Within transition-state theory with Eckart tunneling on ωB97M-V//ωB97X-D3(BJ), the gas-phase ligand exchange TiHF3 + SiH4 → TiH2F2 + SiH3F (remark: not checked against measurements) is found to have a high-pressure-limit log₁₀(reaction efficiency per collision) at 100 °C of -16.3, a high-pressure-limit log₁₀(reaction efficiency per collision) at 200 °C of -13.7, a high-pressure-limit log₁₀(reaction efficiency per collision) at 300 °C of -11.9 and a high-pressure-limit log₁₀(reaction efficiency per collision) at 400 °C of -10.7.